Simulation summary

## 4H-SiC, C-site Cd (CdC), on the 2b site with 4 Si neighbours at a mean 1.88 Å
r2SCAN with HSE06 band edges results
remark: a further charge may be stable
most positive thermodynamically stable charge state: 4 e
lowest value of q among the stable charge states: -1 e